First-principles data

DFT-HSE06 predicts that V8Ir (I4/mmm) has a computed E_g of 0.00 eV.
DFT-r2SCAN predicts that BaZn2GaSi (I4mm) has an atomic volume of 21.1 Å³/atom.
SevenNet-0 (machine-learned potential) gives Pb3Sn3Se2Te4 (C2/m) ((010) in-plane biaxial strain of +3%) a frequency of the lowest Γ-point optical mode (negative values denote imaginary frequencies) of -45.00 cm⁻¹.
DFT-r2SCAN gives Sr2MgBi2 (Cmc21) an electron band mass of 0.09 m_0.
DFT-PBEsol gives MgAl2Se4 (P-42m) an electron band mass of 0.21 m_0.
PET-OMat-S (machine-learned potential) gives LuSi2NbO8 (I-4m2) a modulus of rigidity (Hill average) of 94.71 GPa, a Hill-averaged Young's modulus of 245.2 GPa, an elastic stiffness constant C11 of 366.4 GPa, an elastic stiffness constant C12 of 56.43 GPa, an elastic stiffness constant C13 of 131.2 GPa and an elastic stiffness constant C33 of 450.1 GPa.
DFT-HSE06 predicts that Cs2Li2ThO4 (C2/m) (on the lattice of Rb2Li2ThO4) has a computed direct gap E_g,dir of 4.230 eV.
DFT-PBEsol gives Sr2SeS5 (P1) a m_h* (harmonic average over directions) of 0.529 m_0, a modulus of rigidity (Hill average) of 13.07 GPa, a Hill-averaged Young's modulus of 34.96 GPa, a Γ-point frequency of the computational cell's topmost phonon branch of 463.2 cm⁻¹, an enthalpy of mixing ΔH_mix from the Pc end members SrSe3 and SrS3 of -2.612 meV per atom and a Poisson's ratio (Voigt–Reuss–Hill average) of 0.337.